Within SCAN, ordered In0.2Al0.8P (R3m, No. 160) (-3% [0001] uniaxial strain, lateral dimensions fixed) is found to have a m_e* of 0.34 mₑ. Within MS2, CuMnVF6 (P42nm, No. 102) is found to have a max. atomic spin moment m_s of 4.594 μ_B. rocksalt YSb was studied in DFT-PBEsol, where its bulk modulus B_0 equals 66 GPa. In the lab, it shows a bulk modulus of 66 GPa (NaCl type). Within PET-MAD-S 1.6 (machine-learned potential), MoP2 (Cmc21, No. 36) is found to have an atomic volume of 14.8 Å3/atom. Within DFT-PBEsol, BAlNP (R3m, No. 160) (+2% equibiaxial strain in (0001), other strain components zero) is found to have a mean NN distance of 1.783 angstrom, a minimum first-shell distance around N of 1.594 angstrom and a longest N–X distance (X = first-shell neighbor) of 1.594 angstrom. InBP2 (P-4m2, No. 115) was studied in PET-MAD-S 1.6 (machine-learned potential), where its bulk modulus B_0 equals 105 GPa. ordered WS0.75Se1.25 (P3m1, No. 156) (P3m1-ordered, unlike-pair fraction 25%) was studied in HSEsol (remark: doubtful: it includes the strain energy of another functional's geometry), where its relative energy vs. the P3m1 ordering with 30% heteroatomic pairs equals 2.909 meV per atom. Within MACE-MPA-0 (machine-learned potential), Co2NiAg (R3m) is found to have an atomic volume of 12.8 Å3/atom. TiTaNbC3 (P-3m1, No. 164) (P-3m1-ordered, unlike-pair fraction 0%) was studied in DFT-PBEsol, where its electronic density of states near the Fermi level (within about 0.4 eV) equals 0.306 states/eV per atom and its total energy with respect to the P3m1-ordered phase equals 10.54 meV per atom. ordered W0.75Mo0.25Ge0.75Si1.25 (P4mm, No. 99) ((001)-plane biaxial strain: +2.4%) was studied in DFT-PBEsol, where its lattice parameter along the a axis equals 3.316 angstrom, its c-axis length equals 15.79 angstrom, its crystal density equals 9.615 g/cm3, its mean NN distance equals 2.589 angstrom, its minimum first-shell distance around Si equals 2.556 angstrom and its longest Si–X distance (X = first-shell neighbor) equals 2.720 angstrom. Within DFT-PBEsol, ordered LiTa0.5Nb0.5O3 (R3, No. 146) (+1.6% [11-20] uniaxial strain, lateral dimensions fixed) is found to have a strain energy E_s of 1.476 meV per atom and a longitudinal stress in uniaxial tension (+) or compression (−) of 3.363 GPa. Within PET-OMat-S (machine-learned potential), a 2D form of H2ZnO2 is found to have a lowest Γ-point phonon frequency excluding acoustic modes (imaginary reported as negative) of 202.5 1/cm. ScBiO2Te (I4mm, No. 107) (-3% equibiaxial strain in (110), other strain components zero) was studied in TASK, where its calculated electronic band gap equals 1.59 eV. Within rigid-ion Morse (force field), MgZn2O3 (P3m1, No. 156) ((10-10)-plane biaxial strain: +1.5%) is found to have a strain energy E_s of 2.396 meV per atom and a mean in-plane normal stress in the tension-positive convention of 2.192 GPa. MnSe (Fm-3m, No. 225) was studied in DFT-PBEsol (remark: not the ground state), where its crystal density equals 6.200 g/cm3, its mean NN distance equals 2.617 angstrom, its lattice parameter along the a axis equals 5.235 angstrom and its mean bond length between the Mn site and its 6 nearest neighbours equals 2.617 angstrom. In experiments on it, the density is 5.47 g/cm³ (α, NaCl type, X-ray lattice constant) and a = 5.46 Å (NaCl type). Within DFT (LDA), GaAs (+1.5% [110]/[001] shear strain) is found to have an orientationally averaged effective hole mass (harmonic average) of 0.063 mₑ, a strain energy E_s of 0.887 meV per atom and a shear stress τ of 0.840 GPa. Experiment gives unstrained GaAs (F-43m) a hole mass of 0.45 m_e (valence band mass). KYS2 (R-3m) was studied in DFT (r2SCAN), where its E_f equals -2.20 eV/atom. Within PET-OMat-S (machine-learned potential), ordered Ni3Ge0.5Si0.5 (P4/mmm, No. 123) (under uniaxial strain of -1% in the [001] direction) is found to have an atomic volume of 11.0 Å3/atom. hcp Co ((0001)-plane biaxial strain: -1.2%) was studied in PET-OMat-S (machine-learned potential), where its strain energy E_s equals 3.526 meV per atom and its mean in-plane normal stress in the tension-positive convention equals -4.270 GPa. antifluorite Na2Se (+2% [001] uniaxial strain, lateral dimensions fixed) was studied in GW (G0W0 from PBE), where its calculated electronic band gap equals 3.38 eV. NbW2Si6 (C2/m, No. 12) was studied in DFT (LDA) (remark: doubtful: it includes the strain energy of another functional's geometry), where its E_f equals -0.46 eV/atom. Within PBE+U, Fe3WO6 (P-1, No. 2) is found to have an E_f of -1.81 eV/atom. Within DFT-PBE, ordered W0.5Mo0.5O3 (P21/m, No. 11) (under uniaxial strain of -1% in the [001] direction) is found to have a m_e* of 0.51 mₑ. Pb2TiNbO6 (P4/mmm, No. 123) was studied in DFT-PBEsol, where its magnetization M equals 0.00 μB per atom. La2LuAlO6 (R3, No. 146) was studied in DFT-PBE, where its atomic volume equals 14.2 Å3/atom. Mn6PbGe (P-6m2, No. 187) was studied in DFT (LDA), where its magnetization M equals 1.09 μB per atom. ordered ZrBr1.5Cl2.5 (P1, No. 1) ((001)-plane biaxial strain: +1%) was studied in hybrid DFT (HSE06), where its calculated lowest direct bandgap equals 4.245 eV. CrPO5 (P4/n) was studied in vdW-DF-cx, where its max. atomic spin moment m_s equals 0.950 μ_B. Within SevenNet-0 (machine-learned potential), ordered Rb0.5K0.5AlBr4 (Cmmm, No. 65) is found to have an E_f of -1.36 eV/atom. Within AM05, Sr2SeSO2 (R3m, No. 160) is found to have an atomic volume of 21.8 Å3/atom. Within r2SCAN+D4, MgAg2 (Cmcm) is found to have an atomic volume of 17.4 Å3/atom. Within HSE06@PBE, ZrSiO4 (Cmmm, No. 65) (in the unit cell of ZrGeO4) is found to have a calculated lowest direct bandgap of 3.259 eV.